With r²SCAN+rVV10, we obtain for MoO2Cl2 adsorbed on a full inhibitor layer of aniline (bound by aniline → C6H6N* + ½ H2; 2.0 per nm²), less one molecule per cell, on bare Co(0001) (1.47 nm² cell) a minimum interatomic distance between Mo of the adsorbed molecule and Co of the substrate surface of 2.35 Å, an elevation of the precursor's Mo above the highest non-hydrogen atom of the undisturbed layer of -0.2 Å and a net charge of the adsorbed molecule by Bader charge analysis of -1.52 e.